Compound, System, Method, Mean distance from N to 2 O neighbours (for the defect's N) [Å]
rhombohedral perovskite AlLaO3, "Sr_La–N_O, charge +2, C1 symmetry", RPBE at r2SCAN's lattice, 1.499